When the fourth intermediate in the aqueous cleavage of the Ge-N bond of GeF3-NHGe(OH)3 (a cluster model of the oxidised surface of a nitride of Ge) by HF2⁻ (3 further explicit waters, etchant at 1 mol/L, associative path; at this point: adduct) is calculated with ωB97M-V/SMD//B3LYP-D4, the Ge-N Wiberg bond order (bond to the leaving group) is 0.46, the partial charge on the central Ge from IAO population analysis is 1.83 e, the leaving N atom charge (IAO) is -0.89 e and the Wiberg bond index (WBI) for the new Ge-O bond is 0.54.
When GeF₃–NH₂ in aqueous solution (before the bond indicated by the dash is attacked) is calculated with ωB97M-V/SMD//B3LYP-D4, the Ge-N Wiberg bond order (bond to the leaving group) is 0.96, the partial charge on the central Ge from IAO population analysis is 1.94 e, the leaving N atom charge (IAO) is -0.97 e, the HOMO energy is -11.153 eV and the energy of the lowest unoccupied molecular orbital (which may be diffuse) is 0.429 eV.
We ran ωB97M-V/SMD//B3LYP-D4 on the second intermediate in the aqueous cleavage of the Ge-N bond of GeF3-NH2 (a cluster model of the oxidised surface of a nitride of Ge) by HF2⁻ (3 further explicit waters, etchant at 1 mol/L, associative path; at this point: adduct) and found that its Ge-N Wiberg bond order (bond to the leaving group) is 0.73, its partial charge on the central Ge from IAO population analysis is 1.82 e, its leaving N atom charge (IAO) is -0.91 e and its Wiberg bond index (WBI) for the new Ge-O bond is 0.73.
We ran ωB97M-V/SMD//B3LYP-D4 on the third transition state in the aqueous cleavage of the Ge-N bond of GeF3-NH2 (a cluster model of the oxidised surface of a nitride of Ge) by F⁻ (3 further explicit waters, etchant at 1 mol/L, associative path; at this point: 2 H transfers) and found that its Ge-N Wiberg bond order (bond to the leaving group) is 0.69, its partial charge on the central Ge from IAO population analysis is 1.83 e and its leaving N atom charge (IAO) is -0.87 e.